cotunnite HfO2 in Pnma (-2% uniaxial strain along [010]) was studied in PBEsol, where its E$_{strain}$ equals 3.613 meV/atom and its σ (uniaxial, tension positive) equals -5.985 GPa.
Hf1 Mg1 Rh1 Ru1 in F$\bar{4}$3m was studied in rSCAN, where its density of states N(E) averaged over approximately E$_F$ ± 0.2 eV equals 0.530 states/eV per atom and its average v$_F$ equals 5.899 10⁵ m/s.